{"formula": "SrTaNiAs2", "sg": "I-4m2, #119", "xc": "PBEsol+DMFT", "maximum PM-phase persistent d-shell moment [μ_B]": 0.081, "largest equal-time local magnetic moment of any d shell [μ_B]": 0.991, "mass enhancement m*/m": 1.103}
{"formula": "HgMn6Te7", "sg": "I-4m2, #119", "xc": "PBEsol+DMFT", "maximum PM-phase persistent d-shell moment [μ_B]": 4.819, "largest equal-time local magnetic moment of any d shell [μ_B]": 4.838}